Relaxed structures from a DFT study of Si on Y's site next to Zr on Y's site in Y2O3 (Ia-3); on the Y site with 6 O at 2.25 to 2.33 Å and the Y site with 6 O at 2.28 Å

They can include metastable forms, forms that only their symmetry keeps from distorting, and reference structures, such as a clean host or a free molecule. Many lattices were held, and may come from another functional. Learned potentials proposed many of the starting structures, and made any amorphous part.

A supercell with the defect (96 O, 1 Si, 62 Y and 1 Zr atoms, charge -2), relaxed in r2SCAN:
160
Lattice="0 -10.6089 -10.6089 -10.6089 10.6089 0 10.6089 0 -10.6089" pbc="T T T"
O 6.782 -6.682 -20.182
O 9.497 -9.189 -19.799
O 1.29 -0.951 -19.734
Y 7.608 -5.3 -18.572
Y -2.328 -0.002 -18.531
Y 5.27 -2.631 -18.266
Y 0.01 2.644 -18.253
O 9.222 -6.358 -17.416
O 3.918 -4.253 -17.413
O 1.373 1.045 -17.388
O 6.343 -6.801 -17.297
O 1.031 -3.811 -17.28
O -1.041 -1.495 -17.282
O 6.769 -3.926 -16.977
O 3.791 -1.375 -16.97
O -1.495 1.373 -16.934
Y 7.943 -7.611 -15.898
Y 0.027 -5.363 -15.86
Y 5.296 -5.332 -15.907
Y 2.653 -3.004 -15.913
Y -2.637 -2.329 -15.898
Y 0.001 0.003 -15.907
Y 5.294 0.003 -15.917
Y 2.647 2.314 -15.906
O 3.799 -6.73 -14.851
O -1.476 -3.942 -14.864
O 9.112 -3.907 -14.886
O 1.501 -1.382 -14.869
O -3.81 1.363 -14.87
O 4.265 -3.823 -14.539
O -4.237 -1.504 -14.539
O 6.32 -1.495 -14.539
O 1.045 1.489 -14.528
O -1.04 3.812 -14.536
O 3.948 -9.7 -14.411
O 6.682 -6.335 -14.425
O 1.395 -4.261 -14.407
O -1.36 -1.059 -14.414
O 3.925 1.044 -14.407
Y 0.009 -2.67 -13.601
Y 5.268 -8.012 -13.515
Y -2.964 0.006 -13.256
Y 2.309 -0.001 -13.259
Y 7.586 -0.021 -13.262
Y -2.304 5.318 -13.272
Y -2.292 -5.344 -13.241
Y 3.022 -5.321 -13.247
Y 0.1 -8.122 -12.881
Y 5.298 -2.657 -12.914
Y -5.32 -2.629 -12.936
Si -7.502 0.565 -12.89
Y 0.015 2.663 -12.916
O -6.777 -0.967 -12.262
O 1.421 -6.423 -12.137
O -3.947 -4.254 -12.11
O 6.693 -4.237 -12.098
O 3.927 -1.032 -12.101
O -1.319 1.037 -12.112
O 1.396 4.268 -12.096
O 4.352 -6.67 -11.991
O -1.042 -3.835 -11.991
O 1.051 -1.497 -11.992
O -4.092 1.54 -11.998
O 6.354 1.499 -11.975
O 4.263 3.829 -11.979
O -1.063 6.775 -12.011
O -3.854 -1.359 -11.678
O 1.519 1.384 -11.652
O -1.461 3.94 -11.656
O -1.473 -6.752 -11.641
O 3.819 -3.898 -11.646
O 6.781 -1.379 -11.645
O 1.05 -9.065 -10.947
Y 2.751 -7.705 -10.674
Y -8.043 -2.227 -10.677
Y -5.389 0.158 -10.721
Y 0.026 -5.365 -10.621
Y -5.321 -5.278 -10.611
Y -2.664 -2.986 -10.634
Y 2.649 -2.311 -10.606
Y 0.019 0 -10.606
Y 5.295 -0.001 -10.599
Zr 10.555 -0.022 -10.579
Y -2.605 2.334 -10.593
Y 7.957 2.289 -10.586
Y 2.648 3.008 -10.601
Y -5.286 5.332 -10.586
Y 0.013 5.341 -10.636
Y -2.628 7.624 -10.629
O 1.492 -3.933 -9.597
O -1.486 -1.382 -9.615
O 3.801 1.38 -9.56
O 1.505 6.735 -9.566
O -1.502 9.267 -9.552
O -3.774 3.957 -9.542
O -6.768 1.406 -9.439
O -6.427 -1.468 -9.292
O 1.035 -6.753 -9.194
O -4.269 -3.799 -9.244
O 4.27 -1.503 -9.235
O -1.009 1.483 -9.24
O 1.031 3.834 -9.238
O -4.214 6.826 -9.217
O -1.39 -4.275 -9.143
O 1.384 -1.063 -9.114
O 6.652 1.038 -9.091
O -3.926 1.087 -9.145
O -6.66 4.251 -9.131
O 3.919 4.274 -9.116
O -1.356 6.37 -9.117
Y -0.015 -2.668 -8.312
Y -5.276 2.666 -8.272
Y 5.284 2.653 -8.29
Y 0.001 7.967 -8.294
Y 2.306 -5.328 -7.983
Y -7.627 0.024 -7.964
Y -2.338 -0.005 -7.993
Y 2.298 5.321 -7.961
Y 2.998 -0.014 -7.942
Y -2.965 5.315 -7.938
Y 0.005 2.641 -7.604
Y -5.302 7.94 -7.609
O 1.381 1.033 -6.858
O -3.971 -1.036 -6.82
O -1.353 4.27 -6.772
O -6.664 6.321 -6.819
O -3.922 9.535 -6.788
O 1.033 -3.86 -6.727
O -1.116 -1.509 -6.742
O 4.265 1.476 -6.667
O -4.23 3.823 -6.66
O -6.345 1.508 -6.648
O 3.831 -1.401 -6.362
O -1.563 1.385 -6.426
O 1.533 3.932 -6.374
O -9.121 3.913 -6.338
O -3.802 6.677 -6.333
Y -0.003 -5.295 -5.308
Y -2.666 -2.306 -5.329
Y -0.008 0.014 -5.3
Y 2.587 2.275 -5.271
Y -2.623 2.985 -5.28
Y -5.3 5.303 -5.3
Y -7.989 7.608 -5.322
Y -5.291 10.583 -5.32
O 1.261 -1.552 -4.553
O -6.798 3.926 -4.253
O -3.82 1.377 -4.25
O 0.751 1.78 -4.222
O -1.082 3.83 -3.865
O -6.339 6.794 -3.932
O -1.442 -1.016 -3.834
O -3.939 4.257 -3.794
O -9.233 6.325 -3.795
Y 0.017 -2.549 -3.025
Y -5.305 2.657 -2.989
Y -7.61 5.324 -2.66
O -1.379 0.88 -1.4
O -9.901 9.069 -1.134
O -6.828 6.743 -1.048
